Computed values

Sc2NiSi3 (Fmmm) was studied in DFT-r2SCAN, where its plasma frequency equals 3.45 eV, its root-mean-square Fermi velocity equals 4.06 ×10⁵ m/s, its figure of merit ρ0λ equals 17.4 ×10⁻¹⁶ Ω m², its ħω_p,min equals 3.26 eV, its plasma frequency along the direction where it is highest equals 3.74 eV and its electrical resistivity times electron mean free path (ρ·λ) for transport along the best axis equals 14.8 ×10⁻¹⁶ Ω m².

Ca4Bi2Sb (I-42d) was studied in r²SCAN+rVV10, where its plasma frequency equals 1.91 eV, its root-mean-square Fermi velocity equals 2.49 ×10⁵ m/s, its figure of merit ρ0λ equals 38.1 ×10⁻¹⁶ Ω m², its ħω_p,min equals 1.82 eV, its plasma frequency along the direction where it is highest equals 1.95 eV and its electrical resistivity times electron mean free path (ρ·λ) for transport along the best axis equals 36.1 ×10⁻¹⁶ Ω m².

orthorhombic ScCo2In (#51) was studied in DFT-r2SCAN, where its plasma frequency equals 2.70 eV, its root-mean-square Fermi velocity equals 2.96 ×10⁵ m/s, its figure of merit ρ0λ equals 21.1 ×10⁻¹⁶ Ω m², its ħω_p,min equals 1.05 eV, its plasma frequency along the direction where it is highest equals 3.71 eV and its electrical resistivity times electron mean free path (ρ·λ) for transport along the best axis equals 12.4 ×10⁻¹⁶ Ω m².

Within DFT-r2SCAN, tetragonal BaY2Zn3 (#123) is found to have a plasma frequency of 3.70 eV, a root-mean-square Fermi velocity of 4.28 ×10⁵ m/s, a figure of merit ρ0λ of 16.4 ×10⁻¹⁶ Ω m², a ħω_p,min of 2.82 eV, a plasma frequency along the direction where it is highest of 4.07 eV and an electrical resistivity times electron mean free path (ρ·λ) for transport along the best axis of 13.6 ×10⁻¹⁶ Ω m².